{"formula": "gaseous SeMe(NiPr2)⁺", "case": "doublet, cation of: (diisopropylamido)(methyl)selenium", "xc": "ωB97X-D3(BJ)", "remark": "the ion is at best metastable", "Hirshfeld atomic charge of Se [e]": 0.37, "Hirshfeld charge on the CH₃ ligand [e]": 0.16, "Hirshfeld charge on the diisopropylamido ligand [e]": 0.47, "Hirshfeld spin population ρ_spin(Se)": 0.41, "Hirshfeld spin on the Me ligand": 0.03, "Hirshfeld spin population on the N(iPr)2 ligand": 0.56}
{"formula": "gaseous SeMe(NHtBu)⁺", "case": "doublet, cation of: (tert-butylamido)(methyl)selenium", "xc": "ωB97X-D3(BJ)", "remark": "the ion is at best metastable", "Hirshfeld atomic charge of Se [e]": 0.43, "Hirshfeld charge on the CH₃ ligand [e]": 0.17, "HPA charge on the NHtBu ligand [e]": 0.40, "Hirshfeld spin population ρ_spin(Se)": 0.50, "Hirshfeld spin on the Me ligand": 0.04, "Hirshfeld spin population on the t-BuNH ligand": 0.46}